Calculated properties

orthorhombic Sr10Fe10O27 (space group Pmm2) / r2SCAN meta-GGA / theoretical density: 5.42 g/cc / energy relative to competing phases: 27 meV/atom / E_coh: 5.34 eV atom⁻¹ / density of states at the Fermi energy: 0.10 per eV per atom
RbAg2In3 (space group Cmcm) / r2SCAN meta-GGA / theoretical density: 6.65 g/cc / energy relative to competing phases: 20 meV/atom / E_coh: 2.43 eV atom⁻¹ / density of states at the Fermi energy: 0.46 per eV per atom
triclinic Hf2ON2 (space group P1) / r2SCAN+rVV10 / theoretical density: 10.56 g/cc / energy relative to competing phases: -6 meV/atom / E_coh: 7.69 eV atom⁻¹
rhombohedral AgSn3Te4 (space group R-3m) / r2SCAN+rVV10 / theoretical density: 6.89 g/cc / energy relative to competing phases: 16 meV/atom / E_coh: 3.18 eV atom⁻¹ / density of states at the Fermi energy: 0.48 per eV per atom
Ba2Mg(PO4)2 (space group P21/c) / r2SCAN meta-GGA / theoretical density: 4.26 g/cc / energy relative to competing phases: 4 meV/atom / E_coh: 5.77 eV atom⁻¹
tetragonal TiTa8 (space group I4/mmm) / r2SCAN+rVV10 / theoretical density: 15.53 g/cc / energy relative to competing phases: 35 meV/atom / E_coh: 7.93 eV atom⁻¹ / density of states at the Fermi energy: 1.41 per eV per atom
orthorhombic TaMo2 (space group Fmmm) / r2SCAN meta-GGA / theoretical density: 12.64 g/cc / energy relative to competing phases: 91 meV/atom / E_coh: 6.50 eV atom⁻¹ / density of states at the Fermi energy: 0.48 per eV per atom
rhombohedral CeMgN2 (space group R-3m) / r2SCAN meta-GGA / theoretical density: 5.86 g/cc / energy relative to competing phases: 54 meV/atom / E_coh: 5.08 eV atom⁻¹
cubic CaSc2Se4 (space group Fd-3m) / r2SCAN+rVV10 / theoretical density: 3.90 g/cc / energy relative to competing phases: 105 meV/atom / E_coh: 5.04 eV atom⁻¹
orthorhombic SrLa2O4 (space group Pnma) / r2SCAN meta-GGA / theoretical density: 6.12 g/cc / energy relative to competing phases: 43 meV/atom / E_coh: 6.44 eV atom⁻¹
orthorhombic PbZrO3 (space group Amm2) / r2SCAN+rVV10 / theoretical density: 7.92 g/cc / E_coh: 6.28 eV atom⁻¹ [measured: PbZrO3 (Pbam): density = 8.3 g/cm³]
monoclinic Sr2ZnAsN (space group P21/m) / r2SCAN+rVV10 / theoretical density: 4.90 g/cc / energy relative to competing phases: -60 meV/atom / E_coh: 3.70 eV atom⁻¹
monoclinic Na2Ni3O5 (space group C2/m) / r2SCAN+U / theoretical density: 5.13 g/cc / energy relative to competing phases: 33 meV/atom / density of states at the Fermi energy: 0.18 per eV per atom
monoclinic Ag3HfF7 (space group Cm) / r2SCAN+rVV10 / theoretical density: 6.86 g/cc / energy relative to competing phases: 28 meV/atom / E_coh: 4.54 eV atom⁻¹
orthorhombic NbPdTe5 (space group Pnma) / r2SCAN+rVV10 / theoretical density: 7.20 g/cc / energy relative to competing phases: -8 meV/atom / E_coh: 3.80 eV atom⁻¹ / density of states at the Fermi energy: 0.28 per eV per atom
layered alpha-LiAlO2 / r2SCAN meta-GGA / theoretical density: 3.43 g/cc / energy relative to competing phases: -86 meV/atom / E_coh: 5.68 eV atom⁻¹ [measured: density = 3.41 g/cm³ (α)]